Computed values

r2SCAN shifted to the HSE06 gap predicts that tetragonal lanthanum silver fluoride LaAgF₄ (space group P4/mmm) has a direct-transition absorption onset at α = 1 × 10⁴ cm⁻¹ of 6.23 eV, a calculated absorption onset energy minus bandgap of 1.40 eV, a direct-transition absorption onset at α = 10 × 10⁴ cm⁻¹ of 7.19 eV, an α_direct at λ = 589 nm of 0.00 per μm and a theoretical maximum power conversion efficiency of a 0.5 μm thick solar cell from direct absorption of 0.0 %.

r2SCAN+rVV10 gives cubic yttrium tin selenide Y₂SnSe₄ (space group Fd3̄m) a bulk modulus B0 of 51 GPa.

r2SCAN+rVV10 gives monoclinic silver aluminum chloride AgAlCl₅ (space group C2/c) a largest sphere-integrated spin magnetisation of 0.29 Bohr magnetons and an energy by which the best altermagnetic configuration is favored over the best non-altermagnetic one of -1.6 meV per magnetic atom.

r2SCAN+rVV10 predicts that hexagonal rubidium copper arsenide Rb₅CuAs₂ (space group P6₃/mmc) has a mean atoms-in-molecules (AIM) basin volume for Rb of 32.3 Å³, a mean atoms-in-molecules (AIM) basin volume for Cu of 26.5 Å³ and a mean atoms-in-molecules (AIM) basin volume for As of 51.0 Å³.

r2SCAN predicts that monoclinic yttrium iridium selenide Y₆IrSe₅ (space group C2/m) has a C11 of 118 GPa, a C12 of 34.1 GPa, a C13 of 41.2 GPa, a C22 of 119 GPa, a C23 of 42.2 GPa and a C33 of 108 GPa.

r2SCAN+U gives monoclinic ZnCoAs₂O₇ (space group P2₁/c) a calculated smallest valence-to-conduction band separation at the same k-point of 2.61 eV.

r2SCAN predicts that SrAu2Zn6 (space group P4/mmm) has a spectral width of the indefinite-permittivity range of 0.00 eV and an average imaginary part of the interband relative permittivity (800–2500 nm) of 39.

r2SCAN+rVV10 gives triclinic Sc₃CI₅ (space group P1̄) an energy above the convex hull of 0.0 meV/atom, an E_coh per atom of 4.37 eV per atom, a crystallographic density Dx of 4.80 g cm⁻³ and an E_form (SOC) of -1.291 eV per atom.